DFT results

La4IrPS2 (P2/m) / r2SCAN+rVV10 / free-carrier plasma frequency: 2.33 eV / √⟨v_F²⟩: 2.65 ×10⁵ m/s / interconnect figure of merit ρλ: 26.1 ×10⁻¹⁶ Ω m² / lowest plasma frequency ω_p: 1.93 eV / Drude plasma energy (maximum over directions): 2.83 eV / product of bulk resistivity and mean free path (ρ_0λ) along the optimal axis: 18.8 ×10⁻¹⁶ Ω m²
La2Ir7 (R-3m) / r2SCAN / number of 5d electrons per lanthanum atom in filled states: 2.2 / mean energy of the filled lanthanum 5d states measured from the Fermi level: -2.92 eV / number of 4f electrons per lanthanum atom in filled states: 0.2 / mean energy of the filled lanthanum 4f states measured from the Fermi level: -1.84 eV / number of 5d electrons per iridium atom in filled states: 7.9 / mean energy of the filled iridium 5d states measured from the Fermi level: -2.94 eV
VPt9In2 (P4/mmm) / r2SCAN / calculated E_g: 0.00 eV
BaNiPtIn2 (P4/nmm) / r2SCAN / cell volume per atom: 23.5 Å3/atom
BaDy2MnO5 (Pnma) / r2SCAN+U / m_h* (∥ b): 1.9 m₀ / hole effective mass along the c axis: 44 m₀
Hf4NiGe4 (C2/m) / r2SCAN / ε″ (interband, 0.5 eV): 41 / ε″ (interband, 0.75 eV): 37 / ε″ (interband, 1 eV): 26 / ε″ (interband, 1.25 eV): 23 / ε″ (interband, 1.5 eV): 24 / ε″ (interband, 2 eV): 19
BiTiNbO6 (P1) / HSE06 / calculated E_g^dir: 3.77 eV / calculated E_g (with SOC): 3.40 eV / calculated smallest direct gap including spin–orbit coupling (SOC): 3.62 eV
VS2Cl2 (C2/m) / r2SCAN+rVV10 shifted to the HSE06 gap / refractive index n (λ → ∞): 2.38 / high-frequency dielectric constant: 5.69 / refractive index n (λ = 589 nm): 2.53 / long-wavelength birefringence: 0.130 / refractive-index anisotropy at 589 nm: 0.167 / direct absorption onset at α = 1 μm⁻¹: 2.77 eV
Sr2MoO5 (C2/m) / r2SCAN / cell volume per atom: 17.2 Å3/atom
Sc2Ga2Al3 (C2/m) / r2SCAN / average Bader volume of Sc: 12.1 Å3 / average Bader volume of Ga: 24.9 Å3 / average Bader volume of Al: 16.9 Å3
Cu2ZnAl (Pmm2) / r2SCAN / compression modulus: 134 GPa
Cu2InSeS2 (Cc) / r2SCAN / Cu 3d PDOS at E_F (states/eV/Cu atom): 0.60 / In 5s PDOS at E_F (states/eV/In atom): 0.013 / In 5p PDOS at E_F (states/eV/In atom): 0.046 / Se 4p PDOS at E_F (states/eV/Se atom): 0.71 / S 3p PDOS at E_F (states/eV/S atom): 0.40